Computed values

According to r²SCAN, Zr-site vacancy in a-Ni<sub>50</sub>Zr<sub>50</sub> (arithmetic mean over sites) (remark: not checked against measurements; a learned potential made the glass; only 2 sites gave a value; sites were chosen for an easy hop of the host's atom) has a formation energy (against bulk Zr) of 2.31 eV.
At the optB88-vdW//rev-vdW-DF2 level, the CCO/Mo(321) adsorption system (remark: the same calculation in rev-vdW-DF2 missed its lab check) shows a formation energy (against CH4(g), H2O(g) and H2(g)) of 1.51 eV.